Computed values

We ran rev-vdW-DF2 on an ordered monolayer of the carboxylic acid C7H6O2 (R-COOH → RCOO* + H*, R = phenyl, H* on a surface anion) on bare tetragonal SrTiO3(001), SrO-ended (coverage 4.95 molecules nm⁻², 3 per surface cell) (remark: this kind of calculation missed its lab check; such tilts were far too large) and found that its mean tilt angle θ of the tails relative to the surface normal is 15 deg.